| crystal | case | method | remark | result |
|---|---|---|---|---|
| non-crystalline InGaZnO4 | O atom (bonded to 1 In, 1 Ga and 2 Zn; 3.91 Å from the defect) at interstitial H (charge -1; as a hydroxyl; nearest metals Ga at 2.4 Å, Ga at 2.5 Å, Zn at 2.8 Å, Ga at 2.9 Å and Ga at 3.1 Å) | r²SCAN | such values missed their lab check; a learned potential made the glass; metals trap two of the electrons, and in HSE06 such forms are almost never as stable as charge +1 | C_Q(¹⁷O) 3.72 MHz; electric field gradient asymmetry parameter 0.39 |
| bare Si(100), with buckled dimers (p(2×2)) | etch step Br2(g) → 2 Br (each on 1 Si) (Br2 breaking its Br-Br bond), 1.18 nm² cell | r2SCAN+rVV10 | not checked against measurements | ΔE (separated reactants → product) -4.96 eV |